Simulation summary

Calculations on TiAuAl (Immm) with AM05 yield a volume of 15.9 Å³/atom.
Calculations on Na2OsZnC6N6 (Fm-3m) with MACE-MPA-0 (machine-learned potential) yield a volume of 18.9 Å³/atom.